We ran r2SCAN+U on Mn3Fe2F12 (space group R-3) and found that its largest site-resolved magnetic moment is 4.24 μ_B, its magnetic polarization J is 0.27 T and its energy of the lowest non-ferromagnetic order relative to the ferromagnetic state is -97 meV per magnetic atom.
We ran r2SCAN+U+rVV10 on LiVCl₃ (space group P6₃/mmc, #194) and found that its largest site-resolved magnetic moment is 2.47 μ_B, its magnetic polarization J is 0.00 T and its energy of the lowest non-ferromagnetic order relative to the ferromagnetic state is -79 meV per magnetic atom.
When Li₂Ce₂Bi₃ (space group R3̄m, #166) is calculated with PBE, the largest site-resolved magnetic moment is 0.71 μ_B, the magnetic polarization J is 0.00 T, the absolute DOS spin polarization at E_F is 0.0 % and the energy of the lowest non-ferromagnetic order relative to the ferromagnetic state is -6 meV per magnetic atom.
When Li₂FeTeO₆ (space group P1, #1) is calculated with r2SCAN+U, the largest site-resolved magnetic moment is 3.36 μ_B.
We ran r2SCAN on Li₂Fe₅O₈ (space group C2/m, #12) and found that its largest site-resolved magnetic moment is 3.69 μ_B, its magnetic polarization J is 0.31 T, its absolute DOS spin polarization at E_F is 100 % and its energy of the lowest non-ferromagnetic order relative to the ferromagnetic state is -288 meV per magnetic atom.
When Cs₃CoBr₅ (space group I4/mcm, #140) is calculated with r2SCAN+rVV10 (remark: the magnetic order is undecided), the largest site-resolved magnetic moment is 2.49 μ_B, the magnetic polarization J is 0.10 T and the energy of the lowest non-ferromagnetic order relative to the ferromagnetic state is 0.0 meV per magnetic atom.
We ran r2SCAN on Sr₂MnTeO₆ (space group Fm3̄m, #225) and found that its largest site-resolved magnetic moment is 4.02 μ_B, its magnetic polarization J is 0.00 T and its energy of the lowest non-ferromagnetic order relative to the ferromagnetic state is -75 meV per magnetic atom.
We ran r2SCAN on AgCuF₅ (space group P1̄, #2) and found that its largest site-resolved magnetic moment is 1.05 μ_B, its magnetic polarization J is 0.00 T and its energy of the lowest non-ferromagnetic order relative to the ferromagnetic state is -116.2 meV per magnetic atom.